Computed values

simmonsite (Na<sub>2</sub>LiAlF<sub>6</sub>)
functional: r²SCAN
F<sub>vib</sub>(50 K): 57 meV/atom
F<sub>vib</sub>(100 K): 55 meV/atom
F<sub>vib</sub>(200 K): 45 meV/atom
F<sub>vib</sub>(298 K): 27 meV/atom
F<sub>vib</sub>(600 K): -67 meV/atom
F<sub>vib</sub>(1000 K): -249 meV/atom

Sm<sub>3</sub>AgSiS<sub>7</sub> (space group P6<sub>3</sub>)
functional: r²SCAN
F<sub>vib</sub>(50 K): 39 meV/atom
F<sub>vib</sub>(100 K): 35 meV/atom
F<sub>vib</sub>(200 K): 19 meV/atom
F<sub>vib</sub>(298 K): -8 meV/atom
F<sub>vib</sub>(600 K): -132 meV/atom
F<sub>vib</sub>(1000 K): -354 meV/atom

CuSb<sub>2</sub>Xe<sub>4</sub>F<sub>20</sub> (space group I-4)
functional: r2SCAN+rVV10
F<sub>vib</sub>(50 K): 47 meV/atom
F<sub>vib</sub>(100 K): 42 meV/atom
F<sub>vib</sub>(200 K): 23 meV/atom
F<sub>vib</sub>(298 K): -5 meV/atom
F<sub>vib</sub>(600 K): -129 meV/atom
F<sub>vib</sub>(1000 K): -352 meV/atom

AgPtSbO6 (space group P-31c)
functional: r²SCAN
F<sub>vib</sub>(50 K): 67 meV/atom
F<sub>vib</sub>(100 K): 65 meV/atom
F<sub>vib</sub>(200 K): 55 meV/atom
F<sub>vib</sub>(298 K): 38 meV/atom
F<sub>vib</sub>(600 K): -50 meV/atom
F<sub>vib</sub>(1000 K): -221 meV/atom

CuAuSe2S2 (space group P21/m)
functional: r²SCAN
F<sub>vib</sub>(50 K): 32 meV/atom
F<sub>vib</sub>(100 K): 28 meV/atom
F<sub>vib</sub>(200 K): 7 meV/atom
F<sub>vib</sub>(298 K): -23 meV/atom
F<sub>vib</sub>(600 K): -160 meV/atom
F<sub>vib</sub>(1000 K): -400 meV/atom

Sr<sub>2</sub>OI<sub>2</sub> (space group Ibam)
functional: r2SCAN+rVV10
F<sub>vib</sub>(50 K): 25 meV/atom
F<sub>vib</sub>(100 K): 18 meV/atom
F<sub>vib</sub>(200 K): -10 meV/atom
F<sub>vib</sub>(298 K): -48 meV/atom
F<sub>vib</sub>(600 K): -210 meV/atom
F<sub>vib</sub>(1000 K): -483 meV/atom

LiP (lithium phosphide) (space group P2<sub>1</sub>/c)
functional: r²SCAN
F<sub>vib</sub>(50 K): 49 meV/atom
F<sub>vib</sub>(100 K): 47 meV/atom
F<sub>vib</sub>(200 K): 37 meV/atom
F<sub>vib</sub>(298 K): 17 meV/atom
F<sub>vib</sub>(600 K): -83 meV/atom
F<sub>vib</sub>(1000 K): -273 meV/atom

YWN<sub>3</sub> (yttrium tungsten nitride) (space group C2/c)
functional: r²SCAN
F<sub>vib</sub>(50 K): 73 meV/atom
F<sub>vib</sub>(100 K): 71 meV/atom
F<sub>vib</sub>(200 K): 61 meV/atom
F<sub>vib</sub>(298 K): 43 meV/atom
F<sub>vib</sub>(600 K): -45 meV/atom
F<sub>vib</sub>(1000 K): -216 meV/atom

K<sub>5</sub>Pr<sub>4</sub>Si<sub>4</sub>O<sub>16</sub>F (space group I-4)
functional: r²SCAN
F<sub>vib</sub>(50 K): 69 meV/atom
F<sub>vib</sub>(100 K): 67 meV/atom
F<sub>vib</sub>(200 K): 57 meV/atom
F<sub>vib</sub>(298 K): 39 meV/atom
F<sub>vib</sub>(600 K): -52 meV/atom
F<sub>vib</sub>(1000 K): -227 meV/atom

Ag<sub>3</sub>F<sub>4</sub> (silver fluoride) (space group P6<sub>3</sub>/m)
functional: r²SCAN
F<sub>vib</sub>(50 K): 27 meV/atom
F<sub>vib</sub>(100 K): 20 meV/atom
F<sub>vib</sub>(200 K): -4 meV/atom
F<sub>vib</sub>(298 K): -40 meV/atom
F<sub>vib</sub>(600 K): -192 meV/atom
F<sub>vib</sub>(1000 K): -453 meV/atom

intermetallic GdZnSn<sub>2</sub> (space group P4/nmm)
functional: r²SCAN
F<sub>vib</sub>(50 K): 18 meV/atom
F<sub>vib</sub>(100 K): 11 meV/atom
F<sub>vib</sub>(200 K): -19 meV/atom
F<sub>vib</sub>(298 K): -60 meV/atom
F<sub>vib</sub>(600 K): -230 meV/atom
F<sub>vib</sub>(1000 K): -516 meV/atom

Ca2VO3(AsO4) (space group Cm)
functional: r²SCAN
F<sub>vib</sub>(50 K): 72 meV/atom
F<sub>vib</sub>(100 K): 70 meV/atom
F<sub>vib</sub>(200 K): 60 meV/atom
F<sub>vib</sub>(298 K): 43 meV/atom
F<sub>vib</sub>(600 K): -45 meV/atom
F<sub>vib</sub>(1000 K): -216 meV/atom

LaAs<sub>2</sub> (lanthanum arsenide) (space group P2<sub>1</sub>/c)
functional: r2SCAN+rVV10
F<sub>vib</sub>(50 K): 25 meV/atom
F<sub>vib</sub>(100 K): 20 meV/atom
F<sub>vib</sub>(200 K): -2 meV/atom
F<sub>vib</sub>(298 K): -36 meV/atom
F<sub>vib</sub>(600 K): -183 meV/atom
F<sub>vib</sub>(1000 K): -438 meV/atom

BiScO<sub>3</sub> (bismuth scandium oxide) (space group Pnma)
functional: r²SCAN
F<sub>vib</sub>(50 K): 53 meV/atom
F<sub>vib</sub>(100 K): 51 meV/atom
F<sub>vib</sub>(200 K): 39 meV/atom
F<sub>vib</sub>(298 K): 18 meV/atom
F<sub>vib</sub>(600 K): -84 meV/atom
F<sub>vib</sub>(1000 K): -276 meV/atom

Mn<sub>3</sub>C (manganese carbide) (space group Pnma)
functional: r²SCAN
F<sub>vib</sub>(50 K): 50 meV/atom
F<sub>vib</sub>(100 K): 49 meV/atom
F<sub>vib</sub>(200 K): 38 meV/atom
F<sub>vib</sub>(298 K): 18 meV/atom
F<sub>vib</sub>(600 K): -82 meV/atom
F<sub>vib</sub>(1000 K): -272 meV/atom

Cs<sub>2</sub>CuMnCl<sub>6</sub> (cesium copper manganese chloride) (space group P4/nmm)
functional: r2SCAN+U+rVV10
F<sub>vib</sub>(50 K): 24 meV/atom
F<sub>vib</sub>(100 K): 18 meV/atom
F<sub>vib</sub>(200 K): -7 meV/atom
F<sub>vib</sub>(298 K): -43 meV/atom
F<sub>vib</sub>(600 K): -198 meV/atom
F<sub>vib</sub>(1000 K): -463 meV/atom

w-BN
functional: r²SCAN
F<sub>vib</sub>(50 K): 159 meV/atom
F<sub>vib</sub>(100 K): 159 meV/atom
F<sub>vib</sub>(200 K): 158 meV/atom
F<sub>vib</sub>(298 K): 156 meV/atom
F<sub>vib</sub>(600 K): 132 meV/atom
F<sub>vib</sub>(1000 K): 58 meV/atom

sodalite-type Li<sub>4</sub>Al<sub>3</sub>Ge<sub>3</sub>O<sub>12</sub>Br
functional: r²SCAN
F<sub>vib</sub>(50 K): 79 meV/atom
F<sub>vib</sub>(100 K): 78 meV/atom
F<sub>vib</sub>(200 K): 70 meV/atom
F<sub>vib</sub>(298 K): 55 meV/atom
F<sub>vib</sub>(600 K): -23 meV/atom
F<sub>vib</sub>(1000 K): -180 meV/atom

Mg<sub>14</sub>CdZnO<sub>16</sub> (magnesium cadmium zinc oxide) (space group Pmmm)
functional: r²SCAN
F<sub>vib</sub>(50 K): 69 meV/atom
F<sub>vib</sub>(100 K): 69 meV/atom
F<sub>vib</sub>(200 K): 64 meV/atom
F<sub>vib</sub>(298 K): 51 meV/atom
F<sub>vib</sub>(600 K): -22 meV/atom
F<sub>vib</sub>(1000 K): -175 meV/atom

intermetallic Zr<sub>2</sub>FePtBi<sub>2</sub> (space group I-42d)
functional: r²SCAN
F<sub>vib</sub>(50 K): 27 meV/atom
F<sub>vib</sub>(100 K): 22 meV/atom
F<sub>vib</sub>(200 K): 1 meV/atom
F<sub>vib</sub>(298 K): -31 meV/atom
F<sub>vib</sub>(600 K): -174 meV/atom
F<sub>vib</sub>(1000 K): -423 meV/atom

Ag<sub>2</sub>MgGeS<sub>4</sub> (space group I-4)
functional: r²SCAN
F<sub>vib</sub>(50 K): 36 meV/atom
F<sub>vib</sub>(100 K): 31 meV/atom
F<sub>vib</sub>(200 K): 10 meV/atom
F<sub>vib</sub>(298 K): -20 meV/atom
F<sub>vib</sub>(600 K): -155 meV/atom
F<sub>vib</sub>(1000 K): -393 meV/atom

MgGaAlTe<sub>4</sub> (magnesium gallium aluminum telluride) (space group I-4)
functional: r2SCAN+rVV10
F<sub>vib</sub>(50 K): 27 meV/atom
F<sub>vib</sub>(100 K): 21 meV/atom
F<sub>vib</sub>(200 K): -3 meV/atom
F<sub>vib</sub>(298 K): -38 meV/atom
F<sub>vib</sub>(600 K): -189 meV/atom
F<sub>vib</sub>(1000 K): -449 meV/atom

TmNiSb (thulium nickel antimonide) (space group F-43m)
functional: r²SCAN
F<sub>vib</sub>(50 K): 26 meV/atom
F<sub>vib</sub>(100 K): 22 meV/atom
F<sub>vib</sub>(200 K): 1 meV/atom
F<sub>vib</sub>(298 K): -31 meV/atom
F<sub>vib</sub>(600 K): -174 meV/atom
F<sub>vib</sub>(1000 K): -423 meV/atom

Cu2GaAlTe4 (space group I-4)
functional: r2SCAN+rVV10
F<sub>vib</sub>(50 K): 26 meV/atom
F<sub>vib</sub>(100 K): 21 meV/atom
F<sub>vib</sub>(200 K): -3 meV/atom
F<sub>vib</sub>(298 K): -37 meV/atom
F<sub>vib</sub>(600 K): -187 meV/atom
F<sub>vib</sub>(1000 K): -445 meV/atom

NbSiO<sub>4</sub> (space group I4<sub>1</sub>/amd)
functional: r²SCAN
F<sub>vib</sub>(50 K): 90 meV/atom
F<sub>vib</sub>(100 K): 89 meV/atom
F<sub>vib</sub>(200 K): 83 meV/atom
F<sub>vib</sub>(298 K): 72 meV/atom
F<sub>vib</sub>(600 K): 5 meV/atom
F<sub>vib</sub>(1000 K): -136 meV/atom

Sc<sub>4</sub>BCl<sub>6</sub> (space group Pbam)
functional: r²SCAN
F<sub>vib</sub>(50 K): 42 meV/atom
F<sub>vib</sub>(100 K): 40 meV/atom
F<sub>vib</sub>(200 K): 26 meV/atom
F<sub>vib</sub>(298 K): 2 meV/atom
F<sub>vib</sub>(600 K): -111 meV/atom
F<sub>vib</sub>(1000 K): -320 meV/atom

intermetallic CrCoPt<sub>2</sub> (space group P4/mmm)
functional: r²SCAN
F<sub>vib</sub>(50 K): 30 meV/atom
F<sub>vib</sub>(100 K): 26 meV/atom
F<sub>vib</sub>(200 K): 8 meV/atom
F<sub>vib</sub>(298 K): -22 meV/atom
F<sub>vib</sub>(600 K): -157 meV/atom
F<sub>vib</sub>(1000 K): -394 meV/atom

VSb<sub>3</sub>Se<sub>8</sub> (space group R-3m)
functional: r2SCAN+rVV10
F<sub>vib</sub>(50 K): 25 meV/atom
F<sub>vib</sub>(100 K): 20 meV/atom
F<sub>vib</sub>(200 K): -3 meV/atom
F<sub>vib</sub>(298 K): -37 meV/atom
F<sub>vib</sub>(600 K): -186 meV/atom
F<sub>vib</sub>(1000 K): -443 meV/atom

ZnSnAsP (space group R3m)
functional: r²SCAN
F<sub>vib</sub>(50 K): 33 meV/atom
F<sub>vib</sub>(100 K): 29 meV/atom
F<sub>vib</sub>(200 K): 9 meV/atom
F<sub>vib</sub>(298 K): -21 meV/atom
F<sub>vib</sub>(600 K): -155 meV/atom
F<sub>vib</sub>(1000 K): -392 meV/atom

SbAs<sub>2</sub>P (space group Pm)
functional: r2SCAN+rVV10
F<sub>vib</sub>(50 K): 30 meV/atom
F<sub>vib</sub>(100 K): 24 meV/atom
F<sub>vib</sub>(200 K): 2 meV/atom
F<sub>vib</sub>(298 K): -31 meV/atom
F<sub>vib</sub>(600 K): -175 meV/atom
F<sub>vib</sub>(1000 K): -425 meV/atom

Na5Co2S4Br (space group I4mm)
functional: r²SCAN
F<sub>vib</sub>(50 K): 32 meV/atom
F<sub>vib</sub>(100 K): 28 meV/atom
F<sub>vib</sub>(200 K): 9 meV/atom
F<sub>vib</sub>(298 K): -20 meV/atom
F<sub>vib</sub>(600 K): -153 meV/atom
F<sub>vib</sub>(1000 K): -389 meV/atom

MnSnGeO6 (space group P42nm)
functional: r2SCAN+U
F<sub>vib</sub>(50 K): 78 meV/atom
F<sub>vib</sub>(100 K): 78 meV/atom
F<sub>vib</sub>(200 K): 72 meV/atom
F<sub>vib</sub>(298 K): 60 meV/atom
F<sub>vib</sub>(600 K): -11 meV/atom
F<sub>vib</sub>(1000 K): -159 meV/atom